WC predicts that LaYCu2In6 [Amm2, no. 38] has a DOS within ~0.4 eV of E_F of 0.321 states/eV per atom.
r²SCAN gives Cd3Zn2S3Se2 [R3m, no. 160] a unit cell dimension a of 4.091 Å, a c of 50.28 Å, a theoretical density of 4.936 g/cm3 and a mean nearest-neighbor separation of 2.440 Å.